DFT results

formula & system & method & remark & avg. in-plane stress (+ = tension) [GPa] \\
\hline
zinc-blende ZnS & under biaxial strain of +0.8% in the (001) plane & PBEsol & doubtful & 0.518 \\